First-principles data

CuGaSn [R-3m] by HISS -> theoretical VBM–CBM gap 0.00 eV
Sr₃CuPtO₆ [C2/c], Sb_{Pt}, site fraction 1/4 by HSE06 hybrid DFT (remark: not the ground state; doubtful) -> theoretical largest energy gap near the Fermi level 1.907 eV
RuCo [R-3m], Ag_{Ru} (next to 6 Co and 6 Ru), 25% Ag substitution by PBEsol+DMFT -> maximum long-time d-shell magnetic moment in the paramagnetic phase 1.273 μB, maximum equal-time d-shell moment 1.773 μB
antiperovskite Sr₃SnO [Pm-3m], Ge_{Sn}, site fraction 1/7 by r2SCAN meta-GGA -> substitution energy E_sub 0.61 eV
monoclinic NiWO₄ by r2SCAN meta-GGA (remark: not the ground state) -> theoretical VBM–CBM gap 1.71 eV; vs experimental value: band gap 2.97 eV (wolframite)
ordered In₀.₆₂₅Al₀.₃₇₅P [Cm], neutral Cuᵢ, periodic cell with 32 atoms by HSE06 hybrid DFT -> theoretical largest energy gap near the Fermi level 1.043 eV, theoretical gap between the highest occupied and lowest unoccupied levels 0.000 eV
InSbS [C2/m] by r²SCAN+D3(BJ) -> atomic volume 29.6 Å³/atom
Ga₂TeSe₂ [P1] by HSE06 hybrid DFT -> formation energy referenced to the Cc phases of Ga₂Se₃ and Ga₂Te₃ 8.033 meV per atom
Ni4CuAl3 [P4/mmm], neutral Cu vacancy, 32-atom cell by r²SCAN+rVV10 -> DOS near EF (about ±0.4 eV) 0.467 states/eV per atom
D019 MoCo₃ [P6₃/mmc] by PBEsol+DMFT -> maximum long-time d-shell magnetic moment in the paramagnetic phase 0.265 μB, maximum equal-time d-shell moment 1.770 μB
Sr2Sn2SeS3 [Cm] by DFT (PBEsol) -> atomic volume 26.4 Å³/atom
SrCa₂Mg₂Ga₂ (11-20) surface [R-3m], 12.1 Å thick film by DFT (PBEsol) -> DOS near EF (about ±0.2 eV) 0.681 states/eV per atom
Na₂Mn₃Cl₈ [R-3m], I_{Cl} (3-fold site), site fraction 1/16 by DFT (PBEsol) -> net μ_spin per cell 30 μB, largest atomic spin magnetic moment 4.332 μB
hcp Hf (0001) surface, 10.0 Å thick film by r2SCAN meta-GGA -> theoretical VBM–CBM gap 0.00 eV; vs experimental value: bulk Hf (hcp, P63/mmc): band gap 0 eV (a metal, no gap)
BaAg2GeSe3S [Cm] by revTPSS (remark: doubtful: it includes the strain energy of another functional's geometry) -> formation energy referenced to the I-42m phases of BaAg₂GeS₄ and BaAg₂GeSe₄ 3.908 meV per atom
K₂PbSn₂Se₄ (010) surface [C2/m], 8.3 Å thick film by HSE06 hybrid DFT -> mean nearest-neighbour (NN) spacing 2.751 Å, z_max − z_min of the slab's atomic positions 8.255 Å, shortest interatomic distance d_min 2.542 Å
ordered Mg₀.₄Zn₀.₆S₀.₈Se₀.₂ [Cm] by DFT (PBEsol) -> theoretical VBM–CBM gap 2.08 eV
Hf2Pd2Au [Cmcm], (001) surface, 9.7 Å film by HSE03 -> DOS near EF (about ±0.2 eV) 0.526 states/eV per atom
ordered Hf₀.₂₅Ti₀.₇₅As₀.₅P₀.₅ [P3m1] by r2SCAN meta-GGA -> length of lattice vector a 3.599 Å, c lattice constant 12.03 Å
YCuP [P-6m2], (11-20) surface, 9.7 Å film by DFT-LDA -> work function 3.98 eV
NbPd₅Al [P4/mmm], neutral Pd_{Al}, vs. pure elements, 28 atoms/cell by SG4 (remark: doubtful: it includes the strain energy of another functional's geometry) -> formation energy 2.34 eV
Ga3AlSb4 [C2221], neutral Ga-on-Sb antisite (next to 2 Al and 2 Ga), 32-atom cell, from the pure elements by DFT-LDA (remark: doubtful: it includes the strain energy of another functional's geometry) -> formation energy 1.65 eV
SrSiAs₂ (110) surface [I-42d], 7.5 Å thick film by PET-OMAD-S (machine-learned potential) -> specific surface energy 0.55 J/m²
CaPd₄Ga₆ [P-6m2], Al_{Ga} (11-fold site), 8.33% Al substitution by HSE06 hybrid DFT -> DOS near EF (about ±0.4 eV) 0.286 states/eV per atom
Co5Ni3Si4 [Pm], neutral Ni vacancy (site 2 of 3), 24-atom cell, from the pure elements by SevenNet-0 (machine-learned potential) -> formation energy 1.16 eV
chalcopyrite CdSiP₂ (110) surface, 18.0 Å thick film by HSE06 hybrid DFT -> theoretical minimum direct band gap 1.896 eV; vs experimental value: bulk CdSiP2 (chalcopyrite, I-42d): smallest direct gap 2.71 eV (90 K, thermoreflectance)
Ti2PdZn [F-43m], In substituting for Zn, 1 in 8 by PET-OMat-S (machine-learned potential) -> substitution energy E_sub 0.11 eV
CoPt₂Ni (11-20) surface [R-3m], 5.3 Å thick film by r2SCAN meta-GGA -> specific surface energy 2.10 J/m²
La₂NiPtPd₄B [I4mm] by r2SCAN meta-GGA -> theoretical density 10.47 g cm⁻³, mean nearest-neighbour (NN) spacing 2.342 Å, length of lattice vector a 6.012 Å, c lattice constant 8.491 Å, mean nearest-neighbour (NN) separation for platinum 2.152 Å, mean nearest-neighbour (NN) separation for nickel 1.992 Å
Fe₅As (010) surface [Cmmm], 5.9 Å thick film by HSE12s -> total magnetic moment per atom 2.61 μB per atom
BaN₃Cl [P2₁/m] by HSE06 hybrid DFT -> formation energy -0.95 eV per atom
HfTiTaPd (110) surface [P4mm], 4.6 Å thick film by mBEEF -> DOS near EF (about ±0.2 eV) 1.181 states/eV per atom